Simulation summary

HSE06 (relaxed in HSE06) predicts that amorphous InGaZnO₄ (quenching rate = 270 K/ps) with one O atom replaced by N (nearest neighbors of the original O atom: Ga (1.84 Å), Zn (1.98 Å), Zn (2.15 Å), In (2.20 Å)) (remark: a learned potential made the glass; not checked against measurements, and a related check on crystals missed; one site in one model) has a (+1/0) CTL below the CBM of 1.32 eV, a (0/−1) CTL below the CBM of 1.05 eV, a (+1/−1) CTL above the VBM of 1.36 eV, a (+1/0) CTL above the VBM of 1.22 eV and a (0/−1) CTL above the VBM of 1.49 eV.